Calculated properties

| Compound | Space group | Theory | Remark | Calculated band gap on the k-point mesh, which may exceed the true gap (0 if below 0.1 eV) [eV] |
|---|---|---|---|---|
| AgVTe<sub>3</sub>O<sub>12</sub> | P2 | r2SCAN | - | 0.19 |
| Rb4Cr5O12 | P1 | r2SCAN | - | 0.25 |
| Ca<sub>3</sub>TbNiO<sub>6</sub> | R-3c | r2SCAN | 4f levels left out | 0.00 |
| K2V4O9 | C2/m | r2SCAN | - | 0.00 |
| BaCr2F10 | Fmm2 | r2SCAN | - | 0.86 |
| Sb<sub>2</sub>Ti<sub>2</sub>V<sub>2</sub>O<sub>11</sub> | C2/m | r2SCAN | - | 0.00 |
| MgCo4O5 | P3m1 | r2SCAN | - | 0.62 |
| AgCoMnF<sub>6</sub> | P321 | PBE+U | - | 0.14 |